1. magnesia (MgO), +2.4% (111) biaxial strain: LDA low-frequency dielectric constant 10.9 [expt.: unstrained MgO (periclase, Fm-3m): static permittivity = 9.8]
2. TaNi₃GeSi₃ (Pm), +1.5% (001) biaxial strain: PBEsol density of states within about 0.2 eV of the Fermi energy 0.437 states/eV per atom, energy relative to the unstrained structure 3.895 meV per atom, ⟨σ∥⟩ (tension positive) 3.180 GPa
3. SnTi₂O₆ (C2): LDA (remark: doubtful: it includes the strain energy of another functional's geometry) ΔEf -2.68 eV atom⁻¹
4. AuCu3-type lanthanum tristannide, ε = +2.25% along [001], all other strain components zero: PBEsol (remark: doubtful) density of states within about 0.2 eV of the Fermi energy 0.609 states/eV per atom, average vF 5.987 10⁵ m/s